ytterbium indium carbide Yb3InC in No. 221, uniaxial strain ε = -1% along [111]
functional: r²SCAN
D(E) averaged from about 0.2 eV below to about 0.2 eV above EF: 1.386 states/eV per atom
strain energy: 0.474 meV/atom
uniaxial stress σ (positive in tension): -0.570 GPa

Au-Cd-Pb compound Au6CdPb in No. 25
functional: PET-OMat-S (machine-learned potential)
remark: doubtful: it relaxed to a cell whose proportions differ from the given one's by over 8%
mean atomic volume: 20.1 Å^3/atom

scheelite-type LuVO4 in I41/a
functional: r²SCAN
E_form: -3.26 eV atom⁻¹

AlSCl in R3m, +0.8% uniaxial strain along [11-20]
functional: PET-OMAD-S+D3(BJ) (machine-learned potential)
strain energy: 0.331 meV/atom
uniaxial stress σ (positive in tension): 0.617 GPa

barium lead zirconium oxide BaPbZr2O6 in No. 38
functional: PBEsol
calculated Eg^dir: 3.748 eV

Ni-Al compound NiAl4 in No. 87, biaxially strained by +1.2% in the (001) plane
functional: EAM (force field)
strain energy: 1.133 meV/atom
⟨σ∥⟩ (tension positive): 1.025 GPa

copper zinc lead sulfide Cu2ZnPbS4 in No. 40, at the lattice parameters of Cu2ZnGeS4
functional: r²SCAN
average nearest-neighbour interatomic distance: 2.248 Å
average Pb-site bond length (4 nearest neighbors): 2.515 Å

CClN in No. 107, at a pressure of 4.5 GPa
functional: r2SCAN+D3(BJ)
remark: doubtful: two programs disagree under rVV10
electron effective mass: 1.07 m0